DFT results

tetragonal lanthanum oxide chloride, temperature: 300 | Boltzmann equation in PET-MAD (on a structure that the potential relaxed and DFT didn't) | mean lattice thermal conductivity at 300 K by the Boltzmann equation in a learned potential: 5.80 W/(m K) | lattice thermal conductivity in its best direction at 300 K by the Boltzmann equation in a learned potential: 7.70 W/(m K) | lattice thermal conductivity in its worst direction at 300 K by the Boltzmann equation in a learned potential: 1.90 W/(m K) | ratio of the best direction's lattice thermal conductivity to the worst's at 300 K by the Boltzmann equation in a learned potential: 4.03 | mean lattice thermal conductivity with one isotope of each element at 300 K by the Boltzmann equation in a learned potential: 5.80 W/(m K) | mean width of the phonons, as a share of their frequency, at 300 K by the Boltzmann equation in a learned potential: 1.7 %
orthorhombic ordered Na$_{0.25}$Li$_{0.75}$I [Pca2$_1$, orthorhombic] | r2SCAN+rVV10 | net magnetic moment: 0.0 μB/atom
trigonal Cr$_2$N (chromium heminitride) [P$\bar{3}$1m, trigonal] | DFT (LDA) | depth of absorption at 30.4 nm by TDDFT: 25.0 nm | depth of absorption at 58.4 nm by TDDFT: 6.8 nm | reflectance at 30.4 nm by TDDFT: 0.35 % | reflectance at 58.4 nm by TDDFT: 18.7 %
Chevrel-phase HgMo$_6$S$_8$ | DFT (r2SCAN) | formation energy: -0.7 eV/atom